We ran Stillinger-Weber (force field) on Cd₅SSe₂Te₂ [Cm, no. 8] and found that its Voigt–Reuss–Hill shear modulus is 26.44 GPa, its VRH-averaged elastic modulus E is 67.28 GPa, its Poisson's ratio (Voigt–Reuss–Hill average) is 0.272, its speed of sound (longitudinal, polycrystalline) is 3.858 km/s, its transverse wave speed cT in a polycrystalline solid is 2.158 km/s and its θD^el is 231.5 K.